Simulation summary

Q: What does LAK with a full core hole on r²SCAN geometries give for an O atom (neighbours Ga at 1.87 Å (which has 5 O), Ga at 2.06 Å (5 O), In at 2.24 Å (5 O), In at 2.51 Å (6 O)) in amorphous In-Ga oxide (In:Ga = 1:2) (defect-free, quenched sample 5, 1 eV broadening, energy scale calibrated to ZnO's measured peak) (remark: such values missed their lab check; a learned potential made the glass)?
A: The onset of the O K-edge absorption (where the cross-section reaches 0.25 Mb) is 532.25 eV, the centroid of the O K-edge absorption (over 528 to 548 eV) is 538.28 eV, the peak energy of the O K-edge absorption (1st of 2 peaks) is 535.7 eV and the peak energy of the O K-edge absorption (2nd of 2 peaks) is 537.5 eV.

Q: What does ωB97M-V//ωB97X-D3(BJ) give for the homogeneous gas-phase protolytic reaction between TiFI$_{3}$ and HF producing TiF$_{2}$I$_{2}$ and HI (remark: this method missed its lab check on transition metals' reaction enthalpies)?
A: The reaction enthalpy at 298 K is -43.2 kJ/mol, the Gibbs energy of reaction at 100 °C and 1 bar is -48.0 kJ/mol, the Gibbs energy of reaction at 200 °C and 1 bar is -49.8 kJ/mol, the Gibbs energy of reaction at 300 °C and 1 bar is -51.7 kJ/mol and the Gibbs energy of reaction at 400 °C and 1 bar is -53.7 kJ/mol.

Task: estimate the transition-state theory on r²SCAN+rVV10 result for the reaction Al-O + H2 → Al-H + H-O of one molecule with one Al-O bond in amorphous LaAlO3 (at one 1.78 Å bond picked as typical, with the attacked Al bonded to 4 O, and the leaving O to 2 Al and 1 La at angles of 114° and 122° to the bond) (remark: not checked against measurements; a learned potential made the glass; other bonds change too; may be several orders of magnitude too high; the search is unsure in glasses with a metal; no tunnelling or back reaction).
Answer: log10 of the rate per bond in s⁻¹ (in equilibrium with the gas at 1 bar, 25 °C) -31.2

Task: estimate the r²SCAN+rVV10 on rev-vdW-DF2 geometries result for an ordered monolayer of the phosphonic acid C12H27O3P (R-PO(OH)2 → RPO3H* + H*, R = dodecyl, H* on a surface anion) on bare tetragonal SrTiO3(001), TiO2-ended (4.95 molecules per nm², 3 per cell) (remark: this kind of calculation missed its lab check; such changes were mostly too negative; a proton has passed between the heads, so the equation gives their average form).
Answer: change in work function on coating (the step in the vacuum level, with no band bending) -0.65 eV